r2SCAN+rVV10 predicts that hexagonal Mo3 S6 Te2 W1 (P6̄m2, no. 187) has a colour CIELAB (L*) of 70, a colour CIELAB (a*) of 1, a colour CIELAB (b*) of -6 and a colour CIELAB (C*) of 6. r2SCAN meta-GGA gives tetragonal Ag4 Sc1 Ti1 (P4/mmm, no. 123) a plasma frequency of 3.15 eV, a rms Fermi velocity of 4.39 ×10⁵ m/s, a resistivity times mean free path of 23.1 ×10⁻¹⁶ Ω m², a lowest plasma frequency of 2.05 eV, a highest plasma frequency of 3.57 eV and a resistivity times mean free path along best axis of 17.8 ×10⁻¹⁶ Ω m². r2SCAN+rVV10 gives rhombohedral As1 Hf2 Te2 (R3̄m, no. 166) a states at the Fermi level of 0.29 per eV per atom. r2SCAN meta-GGA gives monoclinic Ag1 Gd1 S3 Sr1 (C2/m, no. 12) a volume of 24 Å³ per atom. r2SCAN meta-GGA gives tetragonal Al1 In3 La2 Zn4 (P4̄m2, no. 115) a states at the Fermi level per eV per atom of its element (La 5d) of 0.62, a states at the Fermi level per eV per atom of its element (La 4f) of 0.083, a states at the Fermi level per eV per atom of its element (Zn 3d) of 0.010, a states at the Fermi level per eV per atom of its element (In 5s) of 0.024, a states at the Fermi level per eV per atom of its element (In 5p) of 0.32 and a states at the Fermi level per eV per atom of its element (Al 3p) of 0.24. r2SCAN+U gives FeGe2O4 (P4122) a mean Bader charge (Fe) of 1.44 e, a mean Bader charge (Ge) of 1.92 e and a mean Bader charge (O) of -1.32 e. r2SCAN meta-GGA gives orthorhombic Ba1 Ge1 Pd2 (Pmmn, no. 59) a bulk modulus of 60 GPa. r2SCAN+rVV10 gives rhombohedral Al1 Sr2 Zn1 (R3m, no. 160) a colour CIELAB (L*) of 82, a colour CIELAB (a*) of 2, a colour CIELAB (b*) of 10 and a colour CIELAB (C*) of 10. r2SCAN meta-GGA gives tetragonal Ag5 F8 In1 (I4̄, no. 82) a mean electron effective mass of 0.43 electron masses. r2SCAN+rVV10 predicts that cubic Au1 Ba1 Ca1 Sb1 (F4̄3m, no. 216) has a distance to the next valence band of 0.97 eV. r2SCAN+U+rVV10 gives K3NiCl6 (P4/mnc) an electrons per atom (filled shells, K 3p) of 6.0, a band centre from the valence band top (filled shells, K 3p) of -11.69 eV, an electrons per atom (filled shells, Ni 3d) of 8.2, a band centre from the valence band top (filled shells, Ni 3d) of -3.37 eV, an electrons per atom (filled shells, Cl 3p) of 5.6 and a band centre from the valence band top (filled shells, Cl 3p) of -1.50 eV. r2SCAN+rVV10 gives rhombohedral Au3 Bi2 Cs3 (R3̄m, no. 166) a volume of 37 Å³ per atom. r2SCAN meta-GGA gives tetragonal Ru2 Si2 Y1 (I4/mmm, no. 139) a reflectance (450 nm) of 37 %, a reflectance (550 nm) of 46 %, a reflectance (633 nm) of 47 % and a reflectance (650 nm) of 46 %. r2SCAN+rVV10 gives monoclinic C₃H₁₆N₆O₂S₃ (C2/c, no. 15) a volume of 9 Å³ per atom. HSE06 hybrid DFT gives monoclinic Cl2 Cs6 I2 S1 (C2/m, no. 12) a calculated band gap of 2.7 eV. r2SCAN+U predicts that triclinic Ba1 La1 Mn1 Nb1 O6 (P1, no. 1) has a bulk over shear modulus of 2.24, a longitudinal sound speed of 5.91 km/s, a transverse sound speed of 3.13 km/s, a mean sound speed of 3.49 km/s, a Debye temperature of 435 K and a minimum lattice thermal conductivity of 1.2 W/(m K). r2SCAN meta-GGA predicts that monoclinic Al1 Ba1 F7 Zn1 (P2₁/c, no. 14) has a mean Bader basin volume (Ba) of 22.9 Å³, a mean Bader basin volume (Zn) of 8.7 Å³, a mean Bader basin volume (Al) of 3.0 Å³ and a mean Bader basin volume (F) of 13.1 Å³. r2SCAN+rVV10 gives triclinic F7 Pb1 U1 (P1̄, no. 2) a formation energy of -3.4 eV per atom. r2SCAN+rVV10 predicts that triclinic C₁₆H₁₆Cl₄N₂O₆U (P1̄, no. 2) has an electrons per atom (filled shells, N 2p) of 3.4, a band centre from the valence band top (filled shells, N 2p) of -6.64 eV, an electrons per atom (filled shells, H 1s) of 0.6, a band centre from the valence band top (filled shells, H 1s) of -5.93 eV, an electrons per atom (filled shells, U 6d) of 1.8 and a band centre from the valence band top (filled shells, U 6d) of -2.56 eV. HSE06 hybrid DFT gives orthorhombic C₃H₅N₃O₈ (Cmc2₁, no. 36) a calculated least direct gap of 5.61 eV and a calculated band gap with spin-orbit coupling of 5.57 eV. r2SCAN meta-GGA gives orthorhombic B4 Cr2 V1 (Immm, no. 71) a bulk modulus of 224 GPa. r2SCAN meta-GGA predicts that Sr4TiN4 (P-1) has an elastic constant (C24) of 11.5 GPa, an elastic constant (C25) of 14.8 GPa, an elastic constant (C26) of 5.8 GPa, an elastic constant (C34) of -10.7 GPa, an elastic constant (C35) of -12.5 GPa and an elastic constant (C36) of 3.5 GPa. r2SCAN meta-GGA gives La3Au2Sn4 (C2/m) an elastic constant (C44) of 52.6 GPa, an elastic constant (C55) of 33.6 GPa, an elastic constant (C66) of 25.8 GPa, an elastic constant (C15) of -23.7 GPa, an elastic constant (C25) of -3.5 GPa and an elastic constant (C35) of -10.3 GPa. r2SCAN meta-GGA predicts that Ba4SrSb3O12 (Im-3m) has a mean interband ε2 from 800 to 2500 nm of 0.06.